At the LDA level, InRh3Mg2 (Cmmm, orthorhombic) shows a volume of 14.9 Å³/atom.
At the r²SCAN level, TiVGe (Pmm2) shows a volume of 15.0 Å³/atom.
According to B3LYP, FeRuGa6 (Pmn21) has a volume of 17.3 Å³/atom.
At the PET-MAD-S 1.6+D3(BJ) (machine-learned potential) level, CuKF2 (I-42d, tetragonal) shows an energy of formation of -1.96 eV/atom.
At the PBEsol+DMFT level, TiZr2Mg (P4/mmm, tetragonal) shows a largest lasting moment of a d shell in the paramagnet of 0.095 μB, a largest instantaneous moment of a d shell of 1.627 μB and a mass enhancement of the quasiparticles of 1.033.
According to GGA-PBEsol, InSr5 (R32, rhombohedral) (remark: doubtful: the average over energy may be far from the value at the Fermi level itself, and can even change the other way) has a density of states within about 0.2 eV of the Fermi level of 1.248 states/eV per atom.
According to HSE06, AlGa3NP3 (Pmm2, orthorhombic) has a mean electron mass of 0.21 m_e.
At the GGA-PBEsol level, ordered Ba0.5Sr0.5In0.25Ga0.75Al (I4mm, tetragonal) (applied [110]–[001] shear of +4.5%) (remark: without LO-TO splitting) shows a top optical phonon of 262 cm-1.
At the GGA-PBEsol level, ordered BaGe0.5Si0.5N2 (I-4, tetragonal) shows a mean electron mass of 1.37 m_e.
According to TASK, Sn2Ba3O7 (Cmmm, orthorhombic) (under biaxial strain of +2% in the (001) plane) has a calculated band gap of 3.19 eV.
According to GGA-PBEsol, Sr4Br3Cl5 (Pm) (+5.4% shear strain between [100] and [010]) has a lowest optical phonon at the zone centre (negative if imaginary) of 28.82 cm⁻¹, a mean electronic relative permittivity of 3.003 and a long-wavelength refractive index (mean over directions) of 1.733.
At the LDA level, HfGeO4 (I41/amd, tetragonal) shows a mean electron mass of 0.45 m_e.